DFT results

Formula	Space group	System	Method	Theoretical E_gap [eV]
Mo2Se2Te4W	P-6m2, no. 187	under biaxial strain of -4.5% in the (0001) plane, other dimensions fixed	DD-PBE0	0.57